First-principles data

non-crystalline B–C–N (20 at.% B, 64 at.% C and 16 at.% N, 2.689 g/cm3)
functional: r2SCAN+rVV10
remark: a learned potential made the glass
elastic modulus: 379 GPa
mean coordination number (MCN): 3.25
average bond length: 1.472 Å
formation energy relative to the pure elements: 0.165 eV/atom
pressure P: 11 GPa

amorphous Si50K30B10P10 oxide
functional: DFT (r2SCAN)
remark: a learned potential made the glass
static dielectric constant: 5.55

non-crystalline AlSiOx (Al:Si = 67:33)
functional: r2SCAN+rVV10
remark: a learned potential made the glass
density: 2.842 g/cm3
elastic modulus: 114 GPa
avg. CN of cations: 4.28
average bond length: 1.747 Å
formation energy relative to the pure elements: -3.10 eV/atom

non-crystalline BiTaZrOx (Bi:Ta:Zr = 39:37:24)
functional: r2SCAN with HSE06's shift
remark: a learned potential made the glass
theoretical Tauc gap: 4.07 eV
n(633 nm): 2.241

non-crystalline hafnium aluminum oxide (Al/(Hf+Al) = 0.24)
functional: r2SCAN with HSE06's shift
remark: a learned potential made the glass
theoretical Tauc gap: 5.47 eV
n(633 nm): 2.007

non-crystalline Si-Y-O-N (cation ratio Si:Y = 70:30, N/(N+O) = 0.49)
functional: r2SCAN with HSE06's shift
remark: a learned potential made the glass
theoretical Tauc gap: 4.54 eV
n(633 nm): 1.920

non-crystalline B-Si-O-N (cation ratio B:Si = 50:50, N/(N+O) = 0.1)
functional: r2SCAN with HSE06's shift
remark: a learned potential made the glass
theoretical Tauc gap: 6.34 eV
n(633 nm): 1.515

non-crystalline SiKPGeOx (Si:K:P:Ge = 50:30:14:6)
functional: r2SCAN+rVV10
remark: a learned potential made the glass
density: 2.385 g/cm3
elastic modulus: 34.8 GPa
avg. CN of cations: 4.86
average bond length: 2.146 Å
formation energy relative to the pure elements: -2.67 eV/atom

non-crystalline Ge–Si–Te–S (10 at.% Ge, 19 at.% Si, 57 at.% Te and 14 at.% S)
functional: r2SCAN with HSE06's shift
remark: a learned potential made the glass
n(1550 nm): 3.259

amorphous Hf57Ti23La20 oxide
functional: r2SCAN with HSE06's shift
remark: a learned potential made the glass
theoretical Tauc gap: 4.51 eV
n(633 nm): 2.146

non-crystalline TaTiLaOx (Ta:Ti:La = 50:30:20)
functional: DFT (r2SCAN)
remark: a learned potential made the glass
static dielectric constant: 24.6

non-crystalline lead tellurium oxide (Pb/(Pb+Te) = 0.19)
functional: r2SCAN with HSE06's shift
remark: a learned potential made the glass
theoretical Tauc gap: 3.54 eV
n(633 nm): 2.205

amorphous Si55Y36Al9 oxide
functional: hybrid DFT (HSE06)
remark: a learned potential made the glass
theoretical bandgap with tail states: 5.84 eV

non-crystalline Si–Te–Se (39 at.% Si, 33 at.% Te and 28 at.% Se)
functional: r2SCAN with HSE06's shift
remark: a learned potential made the glass
n(1550 nm): 2.536

amorphous Bi70Pb30 oxide
functional: r2SCAN+rVV10
remark: a learned potential made the glass
density: 8.102 g/cm3
elastic modulus: 30.1 GPa
avg. CN of cations: 4.45
average bond length: 2.261 Å
formation energy relative to the pure elements: -1.23 eV/atom

non-crystalline Si–Sb–Se (5 at.% Si, 11 at.% Sb and 84 at.% Se)
functional: r2SCAN+rVV10
remark: a learned potential made the glass
density: 4.374 g/cm3
elastic modulus: 13.3 GPa
mean coordination number (MCN): 2.23
average bond length: 2.434 Å
formation energy relative to the pure elements: -0.0547 eV/atom

non-crystalline Zn-In-O (cation ratio Zn:In = 70:30)
functional: DFT (r2SCAN)
remark: a learned potential made the glass
static dielectric constant: 13.1

non-crystalline Ge–Si–Te–Se (20 at.% Ge, 5 at.% Si, 30 at.% Te and 45 at.% Se)
functional: DFT (r2SCAN)
remark: a learned potential made the glass
static dielectric constant: 12.7

non-crystalline In–As–Te (11 at.% In, 50 at.% As and 39 at.% Te)
functional: r2SCAN with HSE06's shift
remark: a learned potential made the glass; this method failed a lab check: Tauc gap, between like materials
theoretical Tauc gap: 0.720 eV

non-crystalline HfSiYOx (Hf:Si:Y = 59:29:12)
functional: r2SCAN+rVV10
remark: a learned potential made the glass
density: 6.878 g/cm3
elastic modulus: 117 GPa
avg. CN of cations: 5.69
average bond length: 2.037 Å
formation energy relative to the pure elements: -3.51 eV/atom

amorphous Bi50Ta50 oxide
functional: r2SCAN+rVV10
remark: a learned potential made the glass
elastic modulus: 66.5 GPa
avg. CN of cations: 5.68
average bond length: 2.151 Å
formation energy relative to the pure elements: -2.34 eV/atom

non-crystalline AlSiOx (Al:Si = 50:50)
functional: DFT (r2SCAN)
remark: a learned potential made the glass
energy of formation (E_form): -2.982 eV/atom

non-crystalline As–Te–Se (26 at.% As, 33 at.% Te and 41 at.% Se)
functional: r2SCAN with HSE06's shift
remark: a learned potential made the glass
n(1550 nm): 3.608

non-crystalline ZnGeHfSnOx (Zn:Ge:Hf:Sn = 59:21:14:6)
functional: DFT (r2SCAN)
remark: a learned potential made the glass
static dielectric constant: 13.2

non-crystalline Ge–As–Te–S (30 at.% Ge, 20 at.% As, 37 at.% Te and 13 at.% S)
functional: DFT (r2SCAN)
remark: a learned potential made the glass
static dielectric constant: 19.4

non-crystalline ZrTiBiOx (Zr:Ti:Bi = 50:30:20)
functional: r2SCAN+rVV10
remark: a learned potential made the glass
density: 5.851 g/cm3
elastic modulus: 113 GPa
avg. CN of cations: 6.15
average bond length: 2.122 Å
formation energy relative to the pure elements: -3.15 eV/atom

non-crystalline ZrTiBiOx (Zr:Ti:Bi = 50:36:14)
functional: r2SCAN with HSE06's shift
remark: a learned potential made the glass
theoretical Tauc gap: 4.15 eV
n(633 nm): 2.290

amorphous Hf76Si17Al7 oxynitride with 50% N
functional: r2SCAN with HSE06's shift
remark: a learned potential made the glass
theoretical Tauc gap: 3.49 eV
n(633 nm): 2.327

non-crystalline Ge–Te–Se (29 at.% Ge, 25.6 at.% Te and 45.4 at.% Se)
functional: a learned potential
density: 4.452 g/cm3
atomic density: 29.94 atoms/nm³
average CN: 2.603

non-crystalline ZnSiWOx (Zn:Si:W = 57:23:20)
functional: r2SCAN with HSE06's shift
remark: a learned potential made the glass
theoretical Tauc gap: 4.23 eV
n(633 nm): 1.786

non-crystalline AlMgBSiOx (Al:Mg:B:Si = 70:14:8:8)
functional: DFT (r2SCAN)
remark: a learned potential made the glass
static dielectric constant: 8.20

non-crystalline SiLaNbAlOx (Si:La:Nb:Al = 43:24:19:14)
functional: r2SCAN with HSE06's shift
remark: a learned potential made the glass
theoretical Tauc gap: 4.81 eV
n(633 nm): 1.798